Computed values

Task: estimate the RPBE + transition-state theory with a kT/h prefactor result for a Si dangling bond (backed by two Si and one O) near the interface of Al-doped HfO2/SiO2 on Si(001) (0.5 Å into the Si from interface 1, the upper (001) face of Si against SiO2, total charge 0, reaction: Si• + H2 → Si-H + H) (remark: one path at one site in one model; the same calculation in HSE06 missed its lab check).
Answer: log10(k_f/s⁻¹) with zero-point energy correction at 125 °C 1.1 and log10(k_f/s⁻¹) with zero-point energy correction at 400 °C 6.2

Q: What does LC-ωPBE-D3(BJ)/SMD//B3LYP-D4 with no outer waters and a literature proton hydration energy give for the dissociation of aqueous [Zr(C3H2O4)(OH)2(H2O)3] into [Zr(C3H2O4)(OH)3(H2O)]⁻, H⁺ and H2O (ligand, in any protonation state: malonate) (remark: the same calculation in ωB97M-V/SMD missed its lab check; the method's mean absolute error on like measurements is 4.1 log units)?
A: The pK_a at 25 °C is 2.6.

Task: estimate the HSE06 on r2SCAN geometries result for an O atom (bonded to 2 Ga and 1 Zn at 1.83 to 1.94 Å) in a-InGaZnO4 (low density, 5.24 g/cc) (defect-free, quenched sample 4) (remark: such values missed their lab check; a learned potential made the glass).
Answer: ¹⁷O C_Q 5.09 MHz

Q: What does transition-state theory on optB88-vdW//r2SCAN+rVV10 give for the reaction HfCp(NMe2)3 → Hf(C5H5)(NMe2)2* + NMe2* (HfCp(NMe2)3 = (cyclopentadienyl)tris(dimethylamido)hafnium) at a full inhibitor layer of ethanethiol (bound by EtSH → C2H5S* + ½ H2; 6.3 per nm²) on clean (0001) surface of ruthenium (1.57 nm² cell, gas at 10 Pa) (remark: not checked against measurements; from a constrained structure, not a true saddle; with estimated vibrations)?
A: The log10(k/s⁻¹) from the adsorbed state at 250 °C is -46.7.

Task: estimate the harmonic transition-state theory on r2SCAN+rVV10//rev-vdW-DF2 result for the reaction Al(CH3CH(CH2)CH3)3Cl* + Cu* → Al(CH3CH(CH2)CH3)2Cl* + Cu(CH3CH(CH2)CH3)* on Al-terminated θ-CuAl2(001) (remark: the same calculation in rev-vdW-DF2 missed its lab check on barriers; the saddle is only one stage's, and another may be higher; DFT didn't follow the whole path; the saddle is mainly another motion than the bond's breaking).
Answer: lg(k_rev/s⁻¹) at 300 °C, site-normalised, unit coverages 5.2

Q: What does HSE06 on r2SCAN geometries give for an O atom (bonded to 3 In and 1 Zn; 3.89 Å from the defect) at interstitial H (charge -1; as H on metal; nearest metals In at 1.8 Å, In at 2.0 Å, In at 2.9 Å, In at 3.0 Å and Ga at 3.0 Å) in amorphous In-Ga-Zn oxide (In:Ga:Zn = 4:1:1) (remark: such values missed their lab check; a learned potential made the glass; usually not the lowest form at this charge)?
A: The ¹⁷O C_Q is 2.04 MHz.

Q: What does r2SCAN on r2SCAN+rVV10 geometries give for a surface Cl atom (bonded to Al of the adsorbate; 2.8 Å above the adsorbate-free surface's top heavy atom) beside reacted AlEt3 (split into C4H10AlCl (with Cl from the slab, with no bond to the surface) and C2H5 (on Si)) on Cl-covered Si(100)-p(2×1) with all dimers doubly occupied (one Cl per dimer Si) (coverage 0.85 per nm²) (remark: other products may be lower)?
A: The Q_Bader of Cl (ground state) is -0.83 e and the q_Bader(Cl) with the core hole (hole charge included) is 0.00 e.

Q: What does ωB97M-V/SMD//B3LYP-D4 give for Si–Si bond cleavage by aqueous HF2⁻ at the (100)-like Si(OH)2-Si edge site of the H-terminated Si10 cage cluster (3 further explicit waters, etchant at 1 mol/L, associative path) (remark: this method missed its lab check)?
A: The Gibbs energy of activation at 25 °C taken as the largest increase from the reactants or any preceding minimum is 50.7 kJ mol⁻¹, the decadic logarithm of the Eyring–Polanyi rate per bond in s⁻¹ at 25 °C with etchant at 1 mol dm⁻³ is 3.9 and the log_10 of the second-order transition-state theory rate constant per bond in M⁻¹ s⁻¹ (25 °C, dilute limit) is 3.9.

Task: estimate the B2GP-PLYP-D3(BJ)//ωB97X-D3(BJ) result for the electron-impact fragmentation of Nb(OH)3 gas into the positive ion Nb(OH)2⁺ and the negative ion OH⁻ (remark: not checked against measurements; a ground state's spin is unsure).
Answer: 0 K thermochemical threshold energy 9.84 eV

Q: What does rev-vdW-DF2//r2SCAN+rVV10 give for the reaction H* + H* → H2(g) (recombinative desorption) at the two atoms of one dimer (Si-H and Si-H) on otherwise bare Si0.75Ge0.25(001)-2×1 (2.41 nm² cell) (remark: r2SCAN+rVV10 missed its lab check on barriers; one random arrangement of the alloy)?
A: The activation energy barrier (E_a) is 2.29 eV and the barrier for the back reaction of the adsorbed products is 0.60 eV.

Task: estimate the LDA result for Y-doped wurtzite AlN with Y on 16.7% of cation sites ((0001) film at 0% biaxial strain, one quasi-random Al40Y8N48 cell) (remark: not checked against measurements).
Answer: c-axis longitudinal acoustic velocity with piezoelectric stiffening 9.10 km s⁻¹

Q: What does r2SCAN give for w-ZnO with 4.17% Se on the anion sublattice (stress-free, Zn48O46Se2 cell) (remark: not checked against measurements)?
A: The lattice constant a is 3.264 Å and the cell length c is 5.261 Å.

Task: estimate the r2SCAN result for a substitutional sulfur impurity at the arsenic site in CuAu-I ordered InGaAs2 (In and Ga in alternate (001) planes (the real alloy is mostly random), charge +1, atom: In with 3 As at 2.61 to 2.62 Å and 1 S at 2.66 Å, 2.7 Å from the defect).
Answer: QTAIM atomic charge of In in the ground state 0.79 e and change in In Bader charge relative to the perfect crystal 0.08 e

Q: What does transition-state theory on optB88-vdW//r2SCAN+rVV10 give for RuO4 adsorbed on bare Cu(111) (0.88 nm² cell, gas at 10 Pa) (remark: not checked against measurements)?
A: The base-10 logarithm of the equilibrium fractional coverage of the intact adsorbate at 250 °C, without reactions is 0.0.

Task: estimate the transition-state theory on r2SCAN+rVV10 result for HfCl4 adsorbed on a full inhibitor layer of (dimethylamino)trimethylsilane (bound by SiMe3(NMe2) → SiC4H12N* + CH3*; 0.9 per nm²) on bare amorphous Al2O3 (1.11 nm² cell) (remark: not checked against measurements; one patch of a glass that a learned potential made; with estimated vibrations).
Answer: activation energy of non-dissociative desorption at 250 °C (Arrhenius) 2.37 eV, log10 of the prefactor of molecular desorption in s⁻¹ at 250 °C 18.7, log10 of the first-order rate constant for molecular desorption in s⁻¹ at 150 °C -9.6, log10 of the first-order rate constant for molecular desorption in s⁻¹ at 250 °C -4.2 and log10 of the first-order rate constant for molecular desorption in s⁻¹ at 350 °C -0.5

Task: estimate the r2SCAN result for Mg substituting for Al at the Σ5 (310)[001] symmetric tilt grain boundary in CsCl-type RuAl (1.18 solute atoms per nm²) (remark: not checked against measurements).
Answer: ΔE_seg, most stable site, referenced to the like site in bulk RuAl (negative for binding) -1.07 eV

Task: estimate the optB88-vdW//r2SCAN+rVV10 result for the reaction C6H6 → C6H5* + H* (by C-H scission) on bare Mo(110) (1.12 nm² cell) (remark: not checked against measurements).
Answer: final-state energy with products adsorbed, relative to reactants at infinite separation -2.30 eV

Task: estimate the HSE06 result for O at the Se site of a free-standing 2H-phase Janus WSSe monolayer.
Answer: stable defect charge q (E_F = midgap) 0.00 e and exclusively stable charge state 0.00 e

Task: estimate the r2SCAN+rVV10 result for SiMeCl3 adsorbed on TiN(111), with a full layer of NH in the places of the next N (coverage 1.08 per nm², intact) (remark: an idealized termination).
Answer: shortest nonbonded H···H distance between adsorbate and surface 2.10 Å, largest change in Si-Cl bond length on adsorption 0.006 Å, largest change in Si-C bond length on adsorption -0.005 Å and largest change in C-H bond length on adsorption 0.003 Å

Task: estimate the PBEsol + Boltzmann transport with a constant mean free path result for Hf5 Sb3 Zn1 (space group P63/mcm) (r2SCAN structure) (remark: the same calculation in r2SCAN missed its lab check).
Answer: low-field ordinary Hall constant at 295 K for a field applied along the a direction (positive if hole-like) 3.24 ×10⁻¹⁰ m³/C, 295 K low-field ordinary Hall coefficient (B along c, electrons negative, holes positive) -11.0 ×10⁻¹⁰ m³/C and directionally averaged low-field Hall coefficient R_0 at T = 295 K -1.52 ×10⁻¹⁰ m³/C

Q: What does r2SCAN-D4//ωB97X-D3(BJ) give for the electron-impact fragmentation of WCl2(NH2) gas into the positive ion WCl2⁺ and the negative ion NH2⁻ (remark: not checked against measurements)?
A: The 0 K thermochemical threshold energy is 11.59 eV.

Task: estimate the transition-state theory on rev-vdW-DF2//r2SCAN+rVV10 (no better than guessing on published processes) result for the initial uptake of pentakis(dimethylamido)tantalum with no inhibitor on bare Cu(111) surface relative to amorphous HfO2 with 6.7 OH nm⁻² (precursor at 10 Pa) (remark: this method missed its lab check on sticking probabilities; first steps on ideal surfaces, not a film's selectivity; one patch of a glass that a learned potential made; this approach missed its lab check on selectivity; uptake on Cu(111) may be too high; uptake on HfO2 may be too high).
Answer: log10 of the ratio of the uptake rate on Cu(111) to that on HfO2 at 150 °C -0.9, log10 of the ratio of the uptake rate on Cu(111) to that on HfO2 at 250 °C -1.8 and log10 of the ratio of the uptake rate on Cu(111) to that on HfO2 at 350 °C -2.2

Task: estimate the LAK on r2SCAN geometries result for an O atom (neighbours Ga at 1.90 Å (which has 3 O), In at 2.10 Å (4 O), In at 2.20 Å (6 O), Zn at 2.24 Å (4 O); 2.75 Å from the defect) at an O vacancy (charge +1; the missing O was bonded to 1 In, 1 Ga and 1 Zn; nearest metals Ga at 1.7 Å, In at 2.1 Å, Zn at 2.4 Å, In at 3.5 Å and In at 3.5 Å) in amorphous InGaZnO_x (In/Ga/Zn molar ratio 1/1/4) (remark: a learned potential made the glass; it may ionize in a larger cell; this form is never the stable one in HSE06).
Answer: site-projected s spin magnetisation (PAW sphere) 0.006 electrons and l = 1 projected spin population in the atom's PAW augmentation sphere 0.043 electrons

Task: estimate the ωB97M-V without VV10//ωB97X-D3(BJ) result for gaseous InCl2(NEtMe) (name: dichloro(ethylmethylamido)indium).
Answer: electric dipole moment 3.43 D

Q: What does r2SCAN-D4//ωB97X-D3(BJ) give for gaseous BF(NH2) (name: amidofluoroboron) (remark: not checked against measurements)?
A: The VIE is 8.96 eV, the adiabatic IP is 7.34 eV, the vertical EA is -0.01 eV, the EA (adiabatic) is 0.21 eV and the anion vertical electron detachment energy (VEDE) is 0.49 eV.

Task: estimate the r2SCAN+rVV10 result for rock salt AlN with Be on 12.5% of the cation sites and Si on 12.5% of the cation sites (stress-free, one quasi-random Al36Be6Si6N48 cell) (remark: this method missed its lab check).
Answer: relative energy (wurtzite phase = 0) 411.1 meV per formula unit

Task: estimate the ωB97M-V//r2SCAN+rVV10 result for the reaction N-H* + SnCl4 → N-SnCl3* + HCl on amorphous Si2N2O with 1.7 NH2, 3.4 OH and 3.4 NH per nm² (1.18 nm² cell) (remark: r2SCAN+rVV10 missed its lab check on barriers; a higher saddle may lie on the way; its edge-sharing tetrahedra may be unusually reactive; one patch of a glass that a learned potential made; the slab has a lower form).
Answer: E_a from the adsorbed state 0.97 eV and E_TS − E(separated reactants) -0.34 eV

Task: estimate the r2SCAN+rVV10 result for the monoclinic P21/c phase of ZrO2 with 1.56% of the O atoms removed for charge compensation and 6.25% of the cations replaced by Y, layer by layer, in adjacent cation planes normal to the b axis of the ferroelectric phase (stress-free, Zr30Y2O63 cell).
Answer: ρ 5.753 g/cc and effective polar-mode frequency 344 1/cm

Task: estimate the r2SCAN ΔSCF on HSE06 geometries result for an O atom (bonded to 3 Hf at 2.02 to 2.29 Å; 2.1 Å from the defect's centre; 5.6 Å into the amorphous HfO2 from the interface) at an O vacancy (charge +2; 5.8 Å into the amorphous HfO2 from the interface) in a stack of amorphous InGa3Zn2O8 capped with amorphous HfO2 (remark: atoms' shifts narrowly missed their lab check; one small model of the interface).
Answer: O 1s BE shift vs. the same atom without the defect 0.57 eV

Task: estimate the rev-vdW-DF2 result for the reaction CH3O* → CH3* + O* on Al-terminated γ-TiAl(110) (remark: this method missed its lab check; the program warned about an electronic state).
Answer: transition-state energy relative to the adsorbed reactant 1.09 eV

Task: estimate the HSE06 on r2SCAN geometries result for an O atom (bonded to 3 Ga at 1.85 to 1.97 Å) in amorphous Ga2O3 (defect-free, quenched sample 3) (remark: such values missed their lab check; a learned potential made the glass).
Answer: ¹⁷O C_Q 6.13 MHz

Q: What does ωB97M-V//ωB97X-D3(BJ) give for gaseous Sn(vinyl)2 (name: divinyltin) (remark: not checked against measurements)?
A: The VIE is 8.12 eV, the adiabatic IP is 7.73 eV, the vertical EA is 0.87 eV, the EA (adiabatic) is 1.01 eV and the anion vertical electron detachment energy (VEDE) is 1.01 eV.